Simulation summary

- pyrochlore lanthanum stannate: DFT (r2SCAN) 5d orbital population per La atom (occupied states) 1.1, band center ε_5d − E_VBM of occupied La states -2.15 eV, 4f orbital population per La atom (occupied states) 0.2, band center ε_4f − E_VBM of occupied La states -1.32 eV, 5s orbital population per Sn atom (occupied states) 0.7, band center ε_5s − E_VBM of occupied Sn states -5.84 eV
- Ag₅As (silver arsenide) in Cmmm, orthorhombic: DFT (r2SCAN) optical absorption per unit volume of a small spherical particle in water between 400 and 700 nm 24 μm²/μm³, optical absorption per unit volume of a small spherical particle in water between 700 and 1350 nm 4.5 μm²/μm³
- intermetallic Ti₈CrGa₂ in Immm, orthorhombic: DFT (r2SCAN) volume per atom 16.4 Å3/atom
- PdCrO₄ (palladium chromium oxide) in Cmcm, orthorhombic: DFT (r2SCAN) m*h,b 1.3 m0, hole effective mass along a 2.3 m0, hole mass parallel to the c-axis 8.1 m0